Calculated properties

Q: What does r²SCAN give for Si diffusing by the vacancy mechanism in titanium aluminum nitride Ti₂AlN (space group #194) (Al-site substitutional–vacancy pair, vacancy also on the Al site)?
A: The silicon Bader net charge in the minimum-energy state is -1.64 e, the magnetic moment of the silicon atom in the minimum-energy configuration is 0.01 Bohr magnetons, the relaxation volume in the lowest-energy state is -4.5 Å³, the shortest Si-Ti distance in the lowest-energy state is 2.73 Å and the shortest Si-Al distance in the lowest-energy state is 2.94 Å.

Q: What does r²SCAN give for a vacancy of Si next to interstitial H in Si2N2O (space group Cmc21) (charge -3)?
A: The q_Bader(Si) for one atom 3.1 Å from the defect center is 3.10 e, the mean Bader charge per atom for 2 Si atoms lying 3.2 Å from the defect center is 3.10 e, the q_Bader(N) for one atom 3.3 Å from the defect center is -2.31 e, the q_Bader(Si) for one atom 3.3 Å from the defect center is 3.11 e, the q_Bader(O) for one atom 3.3 Å from the defect center is -1.64 e and the q_Bader(N) for one atom 3.4 Å from the defect center is -2.31 e.

Q: What does r2SCAN on r2SCAN+rVV10 geometries give for a surface Si atom (bonded to H, 2 Si and 4 Ti; level with the adsorbate-free surface's top heavy atom) beside reacted GeH4 (split into GeH3 (on Si and Ti) and H (on Si and Ti)) on pristine (001) facet of C54-type TiSi₂ (coverage = 0.64/nm2) (remark: the thin slab distorts; the surface is metastable, as it has a lower form; other products may be lower)?
A: The ground-state partial charge on Si from Bader analysis is -0.05 e and the Q_Bader of Si (final state, incl. core-hole charge) is -0.72 e.

Task: estimate the r2SCAN on r2SCAN+rVV10 geometries result for a surface Si atom (bonded to 3 Co and 3 Si, and to O of the adsorbate; 0.1 Å below the adsorbate-free surface's top heavy atom) beside intact adsorbed SiMe3(OH) on bare CoSi₂(111) slab whose topmost trilayer is Si–Co–Si (coverage = 0.91/nm2).
Answer: ground-state partial charge on Si from Bader analysis 0.90 e and Q_Bader of Si (final state, incl. core-hole charge) 0.07 e

Task: estimate the r2SCAN on r2SCAN+rVV10 geometries result for a surface Si atom (bonded to 3 Si, and to Si of the adsorbate; level with the adsorbate-free surface's top heavy atom) beside the adsorbed product of the step Si-H* + Si(OEt)4 → Si-Si(OEt)3* + EtOH on H-terminated Si(100)-(2×1) (one H per dimer atom) (coverage = 0.85/nm2) (remark: the product may have lower forms).
Answer: ground-state partial charge on Si from Bader analysis 0.04 e and Q_Bader of Si (final state, incl. core-hole charge) -1.49 e

Q: What does r2SCAN on r2SCAN+rVV10 geometries give for a Si atom (bonded to 3 H and N, and to O of the surface) of intact adsorbed trisilylamine on amorphous InGaZnO₄ with 6.9 OH groups/nm² (coverage = 0.86/nm2) (remark: one small patch, and a learned potential made the glass; the surface is metastable, as it has a lower form; at best metastable, as a reacted form is lower)?
A: The ground-state partial charge on Si from Bader analysis is 2.79 e, the Q_Bader of Si (final state, incl. core-hole charge) is 2.16 e and the Bader electron gain ΔN of the adsorbate in response to core ionization (overestimates the transferred charge) is 0.21.

Q: What does r²SCAN give for an O vacancy defect in alpha-quartz silicon(IV) oxide (space group #154) (charge +2, atom: Si with 3 O at 1.54 to 1.56 Å, 2.2 Å from the defect)?
A: The ground-state q_Bader(Si) is 3.15 e and the shift in the QTAIM atomic charge of Si from its value in the defect-free crystal is -0.08 e.

Task: estimate the r2SCAN on r2SCAN+rVV10 geometries result for a surface Si atom (bonded to F and 3 N; 2.2 Å below the surface's top heavy atom) of amorphous Si3N4 with 4.3 F and 4.3 NH per nm² (remark: one small patch, and a learned potential made the glass; the surface is metastable, as it has a lower form).
Answer: ground-state partial charge on Si from Bader analysis 3.14 e and Q_Bader of Si (final state, incl. core-hole charge) 3.24 e

Task: estimate the r2SCAN on r2SCAN+rVV10 geometries result for a Si atom (bonded to 3 H, and to 2 Ni of the surface; one of 2 alike) of intact adsorbed Si2H6 on clean NiSi(010) slab (Miller indices referred to the Pnma cell with b shortest) (coverage = 0.89/nm2) (remark: the thin slab distorts; the surface is metastable, as it has a lower form; at best metastable, as a reacted form is lower).
Answer: ground-state partial charge on Si from Bader analysis 1.92 e, Q_Bader of Si (final state, incl. core-hole charge) 0.87 e, Bader electron gain ΔN of the adsorbate in response to core ionization (overestimates the transferred charge) 1.03 and range of initial-state Si 2p3/2 core-level shifts among like atoms (max − min) 0.06 eV

Task: estimate the r2SCAN on r2SCAN+rVV10 geometries result for a surface Si atom (bonded to 2 Si and Ge; 0.9 Å below the surface's top heavy atom) of bare Si₀.₅Ge₀.₅(100) slab with surface dimers buckled in a p(2 × 2) pattern (remark: one random arrangement of the alloy).
Answer: ground-state partial charge on Si from Bader analysis -0.14 e

Q: What does r2SCAN on r2SCAN+rVV10 geometries give for a Si atom (bonded to 3 H and N, and to 3 Mo of the surface) of intact adsorbed SiH3(NiPr2) on pristine molybdenum (110) substrate (coverage = 0.89/nm2) (remark: at best metastable, as a reacted form is lower)?
A: The ground-state partial charge on Si from Bader analysis is 1.85 e, the Q_Bader of Si (final state, incl. core-hole charge) is 0.93 e and the Bader electron gain ΔN of the adsorbate in response to core ionization (overestimates the transferred charge) is 0.96.

Task: estimate the r²SCAN result for B substituting for Si complexed with a F interstitial defect in 4H-carborundum (4H, q = 0, Si site (4 × C at 1.89–1.90 Å)).
Answer: q_Bader(Si) for one atom 3.0 Å from the defect center 2.76 e, mean Bader charge per atom for 2 Si atoms lying 3.1 Å from the defect center 2.75 e, mean Bader charge per atom for 2 Si atoms lying 3.3 Å from the defect center 2.75 e, q_Bader(C) for one atom 3.3 Å from the defect center -2.70 e, mean Bader charge per atom for 2 C atoms lying 3.4 Å from the defect center -2.71 e and q_Bader(Si) for one atom 3.4 Å from the defect center 2.74 e

Task: estimate the r2SCAN on r2SCAN+rVV10 geometries result for a Si atom (in C2H6NSi; bonded to N, and to 3 Ru of the surface) of reacted SiH3(NMe2) (split into C2H7NSi (on Ru) and 2 × H (on Ru)) on Ru(0001), with a quarter layer of O in hcp hollows (2×2) (coverage 0.99 per nm²) (remark: other products may be lower).
Answer: ground-state partial charge on Si from Bader analysis 1.84 e, Q_Bader of Si (final state, incl. core-hole charge) 0.95 e and Bader electron gain ΔN of the adsorbate in response to core ionization (overestimates the transferred charge) 1.73

Task: estimate the r2SCAN on r2SCAN+rVV10 geometries result for a Si atom (in C2H7NSi; bonded to H and N, and to 2 Ru and Al of the surface) of reacted SiH3(NMe2) (split into C2H7NSi (on Al and Ru) and 2 × H (on Ru)) on bare RuAl(110) (coverage 1.00 per nm²) (remark: other products may be lower).
Answer: ground-state partial charge on Si from Bader analysis 1.66 e, Q_Bader of Si (final state, incl. core-hole charge) 0.66 e and Bader electron gain ΔN of the adsorbate in response to core ionization (overestimates the transferred charge) 1.52

Q: What does r2SCAN on r2SCAN+rVV10 geometries give for a Si atom (in CH3Cl2Si; bonded to C and 2 Cl, and to Ir of the surface) of reacted SiMeCl3 (split into CH3Cl2Si (on Ir) and Cl (on Ir)) on pristine iridium (111) substrate (coverage = 0.98/nm2) (remark: other products may be lower)?
A: The ground-state partial charge on Si from Bader analysis is 2.46 e, the Q_Bader of Si (final state, incl. core-hole charge) is 1.42 e and the Bader electron gain ΔN of the adsorbate in response to core ionization (overestimates the transferred charge) is 1.25.